First-principles data

PET-OMat-S+D3(BJ) (machine-learned potential) run on monoclinic Ge1 S1 Se1 (space group #5) finished: volume = 24.6 Å³ per atom
r²SCAN run on rhombohedral Co3 Ir1 (space group #166) finished: density of states within about 0.2 eV of the Fermi level = 0.893 states/eV per atom, mean Fermi velocity = 3.877 10⁵ m/s, spin polarisation near the Fermi level = -66.86 %, largest spin moment on one atom = 2.070 μB
LDA (VWN) run on monoclinic InSe (space group C2/m) finished: mean electron mass = 0.19 electron masses [experimental value: InSe (phase not stated): electron mass = 0.143 m_e]
HSE03 run on ZrCoP (space group F-43m) finished: theoretical band gap = 1.77 eV
GLLB-SC run on matlockite-type SrFCl finished: theoretical smallest direct gap = 10.09 eV
LDA run on WNbSSe3 (space group P3m1) finished: theoretical band gap = 0.00 eV
GGA-PBE run on rhombohedral Ge2 Si2 Sn1 (space group #160) finished: energy of formation = 0.12 eV per atom
GGA-PBEsol run on ZrNbSi2 (space group Immm) finished: density = 6.044 g/cm³, mean distance to the nearest neighbour = 2.635 Å, lattice constant a = 3.701 Å, lattice constant b = 4.719 Å, lattice constant c = 7.561 Å, mean distance from the Zr site to its 12 nearest neighbours = 2.890 Å
LDA run on 1T-HfSe2 (space group P-3m1), +3% biaxial strain in the (0001) plane finished: volume = 24.5 Å³ per atom
GGA-PBE run on tetragonal Ge1 O8 Si3 (space group #115), at 9 gigapascals (remark: doubtful) finished: hole mass (harmonic mean over directions) = 1.786 m_e
GGA-PBEsol run on cubic Ca2Ge finished: theoretical smallest direct gap = 0.505 eV
PBEsol+U run on orthorhombic Co1 F4 Ni1 (space group #65) finished: net moment = 0.17 μB per atom
GGA-PBEsol run on rhombohedral K1 Li1 Nb2 O6 (space group #155) finished: theoretical band gap = 1.92 eV
PET-OMat-S (machine-learned potential) run on lonsdaleite (C) (space group #194), biaxially strained by -4.5% in the (10-10) plane, cell otherwise fixed finished: energy relative to the unstrained cell = 97.71 meV/atom, mean in-plane stress, positive in tension = -66.41 GPa
revPBE run on orthorhombic Ti1 W1 (space group #65), -1% (001) biaxial strain finished: density of states within about 0.2 eV of the Fermi level = 1.439 states/eV per atom, mean Fermi velocity = 3.961 10⁵ m/s, mean in-plane stress, positive in tension = -3.090 GPa
GGA-PBEsol run on monoclinic Ga3 N1 P2 (space group #9), under uniaxial strain of +1% in the [100] direction finished: lattice constant a = 6.321 Å, lattice constant b = 10.85 Å, lattice constant c = 6.218 Å, density = 4.704 g/cm³, mean distance to the nearest neighbour = 2.099 Å, shortest distance from N to its first shell of neighbours = 1.980 Å